First-principles data

| Crystal | Symmetry | System | Theory | Remark | Result |
|---|---|---|---|---|---|
| Ti5Si3 | P63/mcm | Br trapped at a vacancy of Si, Br next to 9 Ti and 2 Si | r2SCAN meta-GGA | not checked against measurements | binding energy of interstitial Br to the vacancy (positive if they attract, without zero-point energy) 2.00 eV; binding energy of interstitial Br to the vacancy (positive if they attract, with zero-point energy) 2.01 eV |
| WC | P-6m2 | bromine trapped by the tungsten vacancy, Br next to 6 C and 2 W | PBEsol on rescaled r2SCAN geometries | not checked against measurements; the small cell strains the interstitial, raising its energy | binding energy of interstitial Br to the vacancy (positive if they attract, without zero-point energy) 8.18 eV; binding energy of interstitial Br to the vacancy (positive if they attract, with zero-point energy from r2SCAN) 8.21 eV |